DFT results

According to LAK on r2SCAN geometries, an In atom (neighbours O at 2.04, 2.05, 2.09, 2.17 and 2.24 Å; nearest metal Ga at 3.06 Å; 2.64 Å from the defect) at interstitial H (charge +1; as a hydroxyl; nearest metals Ga at 2.4 Å, Zn at 2.5 Å, In at 2.6 Å, In at 3.1 Å and Zn at 3.1 Å) in amorphous InGaZnO4 quenched at 3 K/ps (remark: such values missed their lab check, which had only other elements; a learned potential made the glass) has a ¹¹⁵In quadrupolar coupling constant C_Q of 265 MHz and an asymmetry ηQ of the quadrupole coupling tensor of 0.25. According to LAK on r2SCAN geometries, an In atom (neighbours O at 2.12, 2.17, 2.17, 2.20 and 2.36 Å; H at 1.93 Å; nearest metal In at 3.16 Å; 1.93 Å from the defect) at an O vacancy holding two H (charge +2; as one H on metal and a hydroxyl; the missing O was bonded to 3 In and 1 Zn; nearest metals In at 2.1 Å, In at 2.2 Å, Zn at 2.7 Å, In at 2.7 Å and Zn at 2.9 Å) in amorphous In-Ga-Zn oxide (In:Ga:Zn = 3:1:1) (remark: such values missed their lab check, which had only other elements; a learned potential made the glass) has a ¹¹⁵In quadrupolar coupling constant C_Q of -82 MHz and an asymmetry ηQ of the quadrupole coupling tensor of 0.54. At the HSE06 on r2SCAN geometries level, an In atom (bonded to 5 O; 3.18 Å from the defect) at interstitial H (charge -1; as H on metal; nearest metals Ga at 1.7 Å, In at 1.9 Å, Ga at 3.0 Å, In at 3.2 Å and In at 3.4 Å) in amorphous In-Ga mixed oxide with a molar In-to-Ga ratio of 2:1 (remark: such values missed their lab check, which had only other elements; a learned potential made the glass; the structure isn't a minimum in HSE06; usually not the lowest form at this charge) shows a ¹¹⁵In quadrupolar coupling constant C_Q of -273 MHz. At the r2SCAN level, an In atom (bonded to 5 O; to 6 O without the defect; 2.46 Å from the defect) at an O vacancy (charge +2; the missing O was bonded to 2 In and 2 Zn; nearest metals In at 2.3 Å, In at 2.5 Å, Zn at 2.5 Å, Zn at 2.7 Å and Zn at 2.8 Å) in In-Ga-Zn oxide (amorphous, 5:1:3 metal atomic ratio) (remark: such values missed their lab check, which had only other elements; a learned potential made the glass; includes a lasting rearrangement of the glass) shows a ¹¹⁵In quadrupolar coupling constant C_Q of -262 MHz and an asymmetry ηQ of the quadrupole coupling tensor of 0.19. At the r2SCAN level, an In atom (with a share of the trapped electrons; neighbours O at 2.06, 2.15, 2.18 and 2.27 Å; nearest metal In at 2.82 Å; 2.25 Å from the defect) at an O vacancy holding one H (charge -1; as H on metal; the missing O was bonded to 3 In; nearest metals In at 1.7 Å, In at 2.0 Å, In at 2.3 Å, In at 2.9 Å and Zn at 3.4 Å) in amorphous In-Zn oxide (In:Zn = 5:1) (remark: such values missed their lab check, which had only other elements; a learned potential made the glass; the structure isn't a minimum in HSE06; it may ionize in a larger cell; metals trap two of the electrons, and in HSE06 such forms are almost never as stable as charge +1) shows a ¹¹⁵In quadrupolar coupling constant C_Q of -266 MHz and an asymmetry ηQ of the quadrupole coupling tensor of 0.70. At the HSE06 on r2SCAN geometries level, an In atom (bonded to 5 O; to 6 O without the defect; 2.37 Å from the defect) at an O vacancy holding one H (charge +1; as H on metal; the missing O was bonded to 2 In and 2 Zn; nearest metals Zn at 1.9 Å, Zn at 2.2 Å, In at 2.4 Å, In at 2.4 Å and Zn at 3.1 Å) in amorphous In-Zn mixed oxide with a molar In-to-Zn ratio of 1:3 (remark: such values missed their lab check, which had only other elements; a learned potential made the glass) shows a ¹¹⁵In quadrupolar coupling constant C_Q of -327 MHz. At the r2SCAN level, an In atom (neighbours O at 2.08, 2.08, 2.12, 2.16 and 2.23 Å; nearest metal Ga at 3.08 Å; 2.07 Å from the defect) at an O vacancy (charge +2; the missing O was bonded to 2 In and 1 Ga; nearest metals In at 2.1 Å, In at 2.4 Å, Ga at 2.8 Å, Ga at 3.1 Å and Zn at 3.3 Å) in In-Ga-Zn oxide (amorphous, 2:3:1 metal atomic ratio) (remark: such values missed their lab check, which had only other elements; a learned potential made the glass; includes a lasting rearrangement of the glass; the sign means little, as η is near 1) shows a ¹¹⁵In quadrupolar coupling constant C_Q of 201 MHz and an asymmetry ηQ of the quadrupole coupling tensor of 0.93. At the LAK on r2SCAN geometries level, an In atom (bonded to 5 O; 3.64 Å from the defect) at interstitial H (charge +1; as a hydroxyl; nearest metals Zn at 2.3 Å, In at 2.6 Å, In at 2.7 Å, In at 2.8 Å and In at 3.0 Å) in amorphous In-Zn oxide (In:Zn = 2:1) (remark: such values missed their lab check, which had only other elements; a learned potential made the glass) shows a ¹¹⁵In quadrupolar coupling constant C_Q of 177 MHz.